Simulation summary

Within r2SCAN+rVV10, Cs2Ca2BiSb (P4mm) is found to have a valence-band hole effective mass within the ab plane of 3.2 m_0 and an effective mass of holes in the c direction of 5.3 m_0.

NiPb2LiO6 (P1) was studied in r2SCAN+U, where its VB effective density of states at 300 K equals 7.4e+19 per cm³, its spacing between the uppermost valence band and the next one of like spin equals 0.76 eV and its energy separation between the spin-up and spin-down valence-band maxima equals 0.80 eV.

Pt3TiY2Ge4 (P-4m2) was studied in DFT (r2SCAN), where its mean imaginary part of the interband dielectric function from 800 to 2500 nm equals 32.

MgMn2Pd9 (P4/mmm) was studied in DFT (r2SCAN), where its electronic density of states at the Fermi level N(E_F) equals 0.86 per eV per atom.

Within r2SCAN+rVV10, Ca2AtCl3 (C2/m) is found to have a V_zz at the At nucleus of 13.4 ×10²¹ V/m² and an EFG asymmetry parameter η at the At site of 0.87.

Ga3AgSc6 (P21/m) was studied in DFT (r2SCAN), where its V_zz at the Ag nucleus equals -3.91 ×10²¹ V/m² and its EFG asymmetry parameter η at the Ag site equals 0.87.

Within DFT (r2SCAN), Co5Si2B (I4/mcm) is found to have a calculated band gap E_g of 0.00 eV.

Ca7Ge3N2 (Cmmm) was studied in DFT (r2SCAN), where its volume-normalized absorption cross section of a small nanosphere in water (400–700 nm) equals 12 μm²/μm³ and its volume-normalized absorption cross section of a small nanosphere in water (700–1350 nm) equals 3.1 μm²/μm³.

Within DFT (r2SCAN), Cu3Mn (Pmmn) is found to have a Cu–Cu nearest-neighbor distance of 2.54 Å and a distance between the nearest manganese and copper atoms of 2.56 Å.

Within DFT (r2SCAN), SnAu2Y (Fm-3m) is found to have an electron occupation of the 4d subshell per yttrium atom of 2.2, an occupied Y 4d band center relative to the Fermi level of -3.25 eV, an electron occupation of the 5d subshell per gold atom of 9.6, an occupied Au 5d band center relative to the Fermi level of -5.03 eV, an electron occupation of the 5s subshell per tin atom of 1.6 and an occupied Sn 5s band center relative to the Fermi level of -7.58 eV.

In2ZnLa3 (P-3m1) was studied in DFT (r2SCAN), where its ρλ figure of merit along the worst transport axis equals 28.6 ×10⁻¹⁶ Ω m².

Within r2SCAN+rVV10, C13H11NO (P-1) is found to have an electron occupation of the 2p subshell per nitrogen atom of 3.8 and a nitrogen 2p band centre (filled states only, valence band top at zero) of -5.90 eV.